## pristine Co(0001), Mo atom (in Cl2Mo; bonded to 2 Cl, and to 4 Co of the surface) of the adsorbed product of the step MoCl3* → MoCl2* + Cl* (earlier: MoCl5 dissociates at its bond to Cl, then the fragment gives Cl to the face), surface coverage 1.19 nm⁻²
RPBE ΔSCF on r²SCAN+rVV10 geometries results
remark: its lab check passed, but had no case like this; its calibration, in a metal, may not carry over; the product may have lower forms; about the mean of a spin-split line; less sure for a transition metal in a compound
Mo 3d5/2 binding energy (referenced to the Fermi level, calibrated to one measured line): 228.02 eV

## H-terminated Si(100)-(2×1) (one H per dimer atom), Mo atom (in Cl4HMo; bonded to H and 4 Cl) of reacted MoOCl4 (split into Cl4Mo (on H) and O (on Si)), surface coverage 0.85 nm⁻²
PBEsol ΔSCF on r²SCAN+rVV10 geometries results
remark: its lab check passed, but had no case like this; its calibration, in a metal, may not carry over; other products may be lower; less sure, as electrons probably drifted into a level that the hole pulls down; about the mean of a spin-split line; less sure for a transition metal in a compound
Mo 3d5/2 binding energy (referenced to the vacuum level of the adsorbate-free surface, calibrated to one measured line): 234.91 eV

## bare Pt(111), Mo atom (in F5Mo; bonded to 5 F, and to Pt of the surface) of the adsorbed product of the step MoF6 → MoF5* + F*, coverage 0.94 per nm²
RPBE ΔSCF on r²SCAN+rVV10 geometries results
remark: its lab check passed, but had no case like this; the program warned about the relaxation's electronic state; its calibration, in a metal, may not carry over; the product may have lower forms; less sure for a transition metal in a compound
Mo 3d5/2 binding energy (referenced to the Fermi level, calibrated to one measured line): 231.02 eV

## pristine Mo(110), surface Mo atom (bonded to 10 Mo, and to Si of the adsorbate; 0.1 Å above the adsorbate-free surface's top heavy atom) beside intact adsorbed SiH3, surface coverage 0.89 nm⁻²
r²SCAN ΔSCF on r²SCAN+rVV10 geometries results
remark: its lab check passed, but had no case like this; at best metastable, as a reacted form is lower
Mo 3d5/2 binding energy (referenced to the Fermi level, calibrated to one measured line): 227.67 eV
Mo 3d5/2 relative binding energy (substrate line set to zero): -0.23 eV
ΔBE_initial(Mo 3d5/2) vs. substrate peak: -0.14 eV
final-state component of the Mo 3d5/2 CLS (referenced to the substrate line): -0.09 eV

## clean Si-Co-Si trilayer-terminated CoSi2(111), Mo atom (bonded to 5 Cl, and to Si and Co of the surface) of intact adsorbed MoCl5, surface coverage 0.91 nm⁻²
PBEsol ΔSCF on r²SCAN+rVV10 geometries results
remark: its lab check passed, but had no case like this; its calibration, in a metal, may not carry over; at best metastable, as a reacted form is lower; about the mean of a spin-split line; less sure for a transition metal in a compound
Mo 3d5/2 binding energy (referenced to the Fermi level, calibrated to one measured line): 228.17 eV

## α-cristobalite SiO2(101) with 4.9 single silanols per nm², Mo atom (in a molecule with no bond to the surface; bonded to 4 N) of intact adsorbed Mo(NMe2)4, coverage 0.61 per nm²
HSE06 ΔSCF on r²SCAN+rVV10 geometries results
remark: its lab check passed, but had no case like this; its calibration, in a metal, may not carry over; less sure for a transition metal in a compound
Mo 3d5/2 binding energy (referenced to the vacuum level of the adsorbate-free surface, calibrated to one measured line): 234.25 eV

## monoclinic HfO2(010) between Mo(110) electrodes with 5.6 more O per nm², Mo atom (bonded to 1 Si at 2.47 Å and 12 Mo at 2.62 to 3.15 Å; bonded to the added Si; 2.3 Å into the electrode from the electrode's outer plane) at Si on Mo's site (0.4 Å into the electrode from the electrode's outer plane) in a stack
LAK ΔSCF on r²SCAN geometries results
remark: atoms' shifts narrowly missed their lab check; one small model of the interface; includes a wider rearrangement of the stack
Mo 3d5/2 BE (vs. EF, calibrated to one measured line): 228.00 eV
Mo 3d BE shift vs. the mean BE inside the defect-free electrode: -0.18 eV

## pristine Cu(110), Mo atom (in Cl4Mo; bonded to 4 Cl, and to 5 Cu of the surface) of the adsorbed product of the step MoCl5 → MoCl4* + Cl*, surface coverage 0.93 nm⁻²
PBEsol ΔSCF on r²SCAN+rVV10 geometries results
remark: its lab check passed, but had no case like this; its calibration, in a metal, may not carry over; the product may have lower forms; about the mean of a spin-split line; less sure for a transition metal in a compound
Mo 3d5/2 binding energy (referenced to the Fermi level, calibrated to one measured line): 228.06 eV

## bare rutile SnO2(110), Mo atom (in F5Mo; bonded to 5 F, and to O of the surface) of reacted MoF6 (split into F5Mo (on O and Sn) and F (on Sn)), coverage 0.78 per nm²
PBEsol ΔSCF on r²SCAN+rVV10 geometries results
remark: its lab check passed, but had no case like this; its calibration, in a metal, may not carry over; other products may be lower; less sure, as electrons probably drifted into a level that the hole pulls down; functionals disagree widely; less sure for a transition metal in a compound
Mo 3d5/2 binding energy (referenced to the vacuum level of the adsorbate-free surface, calibrated to one measured line): 239.79 eV